B2GP-PLYP-D3(BJ)//ωB97X-D3(BJ) run on gas-phase dissociative ionization e⁻ + TiCl(OMe)2 → TiCl(OMe)⁺ + OCH3 + 2 e⁻ (remark: not checked against measurements) finished: thermochemical reaction threshold ΔE(0 K) = 11.76 eV
B2GP-PLYP-D3(BJ)//ωB97X-D3(BJ) run on NH2⁻ formation from Mo(NH2)4 by gas-phase DEA with loss of neutral Mo(NH2)3 (remark: not checked against measurements) finished: thermochemical reaction threshold ΔE(0 K) = 2.40 eV
r2SCAN-D4//ωB97X-D3(BJ) run on dissociative ionization of gaseous GeCl2(PH3) by electron impact to give GeCl2 + PH3⁺ + 2 e⁻ (remark: not checked against measurements) finished: thermochemical reaction threshold ΔE(0 K) = 10.13 eV
B2GP-PLYP-D3(BJ)//ωB97X-D3(BJ) run on gas-phase dissociative ionization e⁻ + AlMe2(PH3) → AlMe2 + PH3⁺ + 2 e⁻ (remark: not checked against measurements) finished: thermochemical reaction threshold ΔE(0 K) = 10.09 eV